Computed values

2H-VSe2 (P63/mmc) was studied in r2SCAN-L, where its net magnetization equals 0.33 Bohr magnetons per atom. Within DFT-PBEsol, the Mo-Ir-Al compound Mo6IrAl (Pm-3) (remark: doubtful) is found to have an electronic DOS in a window of about ±0.2 eV centered on the Fermi energy of 1.042 states/eV per atom. Within DFT-HSE06, In4Al2AsPSb4 (C2) (at 1 GPa) is found to have a cell length a of 6.185 Å, a b-axis lattice constant of 18.58 Å, a unit-cell parameter c of 6.186 Å, a density ρ of 5.168 g cm⁻³, a mean NN distance of 2.623 Å and a shortest bond length from In to its first coordination sphere of 2.598 Å. Cd4HgSeTe4 (R3m) was studied in r2SCAN+rVV10, where its ΔHf equals -0.47 eV atom⁻¹. Sb4O2S2TeSe (Cm) (-1% uniaxial strain along [010]) was studied in HSE06+D3(BJ), where its calculated min. direct gap equals 1.198 eV. PtSSe (C2/m) (+2.4% biaxial strain in the (100) plane, other dimensions held) was studied in rVV10, where its calculated min. direct gap equals 0.692 eV. Within PET-OMat-S (machine-learned potential), Sn6STe5 (P-3m1) (at 2 GPa) is found to have a lowest ω_opt(Γ) (< 0 if imaginary) of 18.19 cm-1. Within DFT-PBEsol, the Mg-La-Y compound MgLa2Y (P4mm) (-0.8% biaxial strain in the (001) plane) is found to have a cell volume per atom of 30.6 A^3/atom.